First-principles data

[Ziman's formula (on r²SCAN's electron-phonon coupling, with PBEsol's spin-orbit correction)] Pb₅Te₆ (C2/m): rise of the phonon-limited resistivity with temperature at 300 K in r2SCAN, with any correction for spin-orbit coupling = 0.337 % per K
[vdW-DF-cx] Ta4SeS (P4mm): net moment = 0.00 μB/atom
[r²SCAN] Ti₃NbC₄ (R3̄m), spin-orbit: if heavy: phonon-limited resistivity at 300 K along the best direction in r2SCAN, with any correction for spin-orbit coupling = 18.55 μΩ cm, ratio of the highest to the lowest resistivity by direction in r2SCAN, with any correction for spin-orbit coupling = 1.19, phonon-limited resistivity at 77 K by Ziman's formula in r2SCAN, with any correction for spin-orbit coupling = 1.29 μΩ cm, rise of the phonon-limited resistivity with temperature at 300 K in r2SCAN, with any correction for spin-orbit coupling = 0.492 % per K, Drude lifetime of the electrons at 300 K = 10.1 fs, plasma energy in r2SCAN = 4.83 eV
[strained cells' stresses (r²SCAN+rVV10)] Na₂GeP₂ (Ibam): longitudinal modulus, as AMSET was given it = 49 GPa
[r²SCAN] (101̄3)-oriented BaAgZn surface (P6₃/mmc): surface energy = 0.57 J/m2
[Boltzmann equation in the hybrid HSE06] La₃YO₆ (Ia3̄), temperature: 300: mean lattice thermal conductivity at 300 K by the Boltzmann equation in HSE06 = 6.23 W/(m K), lattice thermal conductivity in HSE06 at 300 K in the worst direction = 6.23 W/(m K), ratio of the best direction's lattice thermal conductivity to the worst's at 300 K by the Boltzmann equation in HSE06 = 1.00, mean width of the phonons, as a share of their frequency, at 300 K by the Boltzmann equation in HSE06 = 2.28 %, share of the lattice thermal conductivity that is tunnelling between modes at 300 K by the Boltzmann equation in HSE06 = 10.15 %
[Boltzmann equation in r²SCAN, with Te's mass set to 79] Cu₂In₂TeS₃ (C2), temperature: 300, mass of: Te, mass: 79.0: share of the lattice thermal conductivity that is tunnelling between modes at 300 K by the Boltzmann equation in r2SCAN, with one element's mass changed = 1.61 %, share of the heat-carrying phonons' scattering that is by four-phonon collisions at 300 K by the Boltzmann equation in r2SCAN, with one element's mass changed = 17.0 %, free path beyond which half of the heat is carried at 300 K by the Boltzmann equation in r2SCAN, with one element's mass changed = 222.1 nm, lattice thermal conductivity along a at 300 K by the Boltzmann equation in r2SCAN, with one element's mass changed = 7.02 W/(m K), lattice thermal conductivity along b at 300 K by the Boltzmann equation in r2SCAN, with one element's mass changed = 6.55 W/(m K), lattice thermal conductivity along c at 300 K by the Boltzmann equation in r2SCAN, with one element's mass changed = 7.19 W/(m K)
[the Bethe-Salpeter equation (on r²SCAN's bands)] Y₄Ga₄O₁₁ (P1): binding energy of the lowest singlet exciton by the Bethe-Salpeter equation = 0.467 eV, height of the lowest singlet exciton above the lowest triplet = 473.2 meV, best-polarised oscillator strength of the first bright exciton = 4.9 per nm³, total oscillator strength of the first bright exciton = 1.62 per nm³, separation of the lowest singlet from the first that isn't dark = 0.000 meV, height of the first bright exciton above the lowest singlet = 0.000 meV
[r²SCAN] BaSrZrNbO₆ (F4̄3m): spin polarisation of the current, negative for the minority spin = 0.00 %, lowest plasma frequency of any direction = 3.46 eV, highest plasma frequency of any direction = 3.46 eV, resistivity times mean free path = 21.8 10⁻¹⁶ Ω m², resistivity times mean free path, along the best axis = 21.8 10⁻¹⁶ Ω m², resistivity times mean free path, along the worst axis = 21.8 10⁻¹⁶ Ω m²
[r²SCAN] GdNiAl (P-62m) (remark: the magnetic order is undecided): net moment = 2.45 μB/atom
[HSE] tistarite (Ti₂O₃), temperature: 300: lattice thermal conductivity along c at 300 K by the Boltzmann equation in HSE06 = 23.66 W/(m K); vs expt.: thermal conductivity = 4.4 W/(m K) (corundum type, 298 K, lattice part)
[r²SCAN] PaNi₃ (P6₃/mmc): energy of formation = -0.37 eV/atom
[r²SCAN] Ba₂ZnF₆ (I4/mmm): volume = 15.1 Å³/atom
[HSE] RbLiBeTe₂ (I4̄m2): calculated band gap = 2.88 eV
[r²SCAN] Ho2S (Pnma), (201) surface: surface energy = 1.07 J/m2
[a model fitted to full electron-phonon transport (PBEsol, on bands fitted to HSE06's)] SrAs₂O₆ (P3̄1m): best power factor with electrons, as a mean over directions, by a model fitted to full matrix elements = 2.4 μW/(cm K²)
[HSE] Zn₄TeSe₂S (I4̄2m): calculated least direct gap = 2.33 eV, calculated band gap with spin-orbit coupling = 2.19 eV, density = 5.09 g/cm³, energy above competing phases = 22 meV/atom
[r²SCAN+rVV10] SrSn₃Te₄ (R3̄m): energy of formation = -0.68 eV/atom
[HSE] Ba₂HfTiO₆ (P4mm): lattice thermal conductivity in its best direction at 300 K by the Boltzmann equation in HSE06 = 6.31 W/(m K)
[a photodiode's simulation (drift-diffusion from r²SCAN+rVV10 and HSE06, with an input set by hand)] CdGa₄Sb₄Se (R3m), wavelength: 940, thickness: 600, diameter: 5, bias: 1.2, gap: HSE06, bands: hse06, hole mobility: 270 (remark: with an input set by hand): photodiode bandwidth = 91.22 GHz, quantum efficiency at 940 nm = 86 %, bandwidth-efficiency product = 78.55 GHz, saturation current density = 28778.4 A/cm²
[r²SCAN+rVV10] Mg₂CdSeS₂ (P3m1): energy of formation = -1.30 eV/atom
[r²SCAN] (101̄1)-oriented CaZn₂F₆ surface (P3̄1m): ionization energy = 8.09 eV
[r²SCAN] YMg₂In₃ (Immm) (remark: the magnetic order is undecided): largest atomic moment = 0.16 μB, magnetisation = 0.03 T, size of the spin polarisation at Fermi level = 18 %
[HSE06+D3] AuAsS (Pca21): net moment = 0.00 μB/atom
[Boltzmann equation in r²SCAN] Cu₂AlBS₄ (I4̄): mean lattice thermal conductivity at 300 K by the Boltzmann equation in r2SCAN = 7.07 W/(m K), lattice thermal conductivity in its worst direction at 300 K by the Boltzmann equation in r2SCAN = 6.60 W/(m K), ratio of the best direction's lattice thermal conductivity to the worst's at 300 K by the Boltzmann equation in r2SCAN = 1.21, mean width of the phonons, as a share of their frequency, at 300 K by the Boltzmann equation in r2SCAN = 2.02 %, share of the lattice thermal conductivity that is tunnelling between modes at 300 K by the Boltzmann equation in r2SCAN = 2.05 %
[r²SCAN+rVV10] InGeTe (R3̄m): Debye mean of the sound speeds = 1.98 km/s, highest sound speed in any direction = 3.65 km/s, lowest sound speed in any direction = 1.48 km/s, acoustic impedance of a polycrystal = 17.4 MRayl, least lattice thermal conductivity at 300 K by Cahill's model = 0.37 W/(m K)
[r²SCAN] Sc₆ZnTe₂ (P6̄2m): energy of formation = -0.70 eV/atom
[HSE] InGeTe₃ (P3̄1m): complexity factor of the electrons in HSE06 = 1, electron mass in HSE06, in the lightest direction = 0.21 mₑ, electron mass in HSE06, in the heaviest direction = 0.39 mₑ, least vertical distance from the electrons' band to the next, near its edge, in HSE06 = 0.10 eV, assured complexity factor of the electrons in HSE06 = 1, assured density-of-states mass of the electrons in HSE06 = 0.15 mₑ
[Boltzmann equation in r²SCAN+rVV10] Pb₂P₂S₆ (P2₁/c): share of the lattice thermal conductivity that is tunnelling between modes at 300 K by the Boltzmann equation in r2SCAN = 24.90 %, ratio of the best direction's lattice thermal conductivity to the worst's at 300 K by the Boltzmann equation in r2SCAN = 1.17, lattice thermal conductivity in its worst direction at 300 K by the Boltzmann equation in r2SCAN = 0.59 W/(m K), mean width of the phonons, as a share of their frequency, at 300 K by the Boltzmann equation in r2SCAN = 4.80 %, mean lattice thermal conductivity at 300 K by the Boltzmann equation in r2SCAN = 0.62 W/(m K)
[r²SCAN] delta-AuSn (P63/mmc), (21-30) surface: surface energy = 0.68 J/m2
[Boltzmann equation in r²SCAN] Pd₆Ag₃Te (P2/m), temperature: 300: mean width of the phonons, as a share of their frequency, in r2SCAN at 300 K = 5.8 %, share of the lattice thermal conductivity that is tunnelling between modes in r2SCAN at 300 K = 28.91 %
[r²SCAN] AgNbO3 (Pm-3m): electronic permittivity by r2SCAN = 6.75